Calculated properties

Crystal & Space group & System & measured & Theory & Result \\
\hline
Pd$_{10}$CdGaAs$_{2}$ & Pmmm & +0.5% biaxial strain parallel to (100) & - & r²SCAN & mean atomic volume 15.9 Å³/atom \\
Na$_{4}$K$_{2}$I$_{5}$Cl & C2/m & fixed Na$_{4}$Ag$_{2}$I$_{5}$Cl cell & - & HSE06 & electron effective mass m* 0.31 m_e \\
CMn₂ & C2/m, No. 12 & moments aligned in the same direction & - & PBEsol & total magnetic moment per atom 1.17 μB per atom \\
KNbO3 & Pm-3m & +1% uniaxial strain along [001] & unstrained KNbO3 (Amm2): refractive index = 2.33 (at 633 nm) & HISS & absorption edge at α = 10 μm⁻¹ 4.400 eV; R(589 nm) 14.69 %; n(589 nm) 2.243; optical constant k at λ = 589 nm 0.000; n(193 nm) 2.344; optical constant k at λ = 193 nm 1.339 \\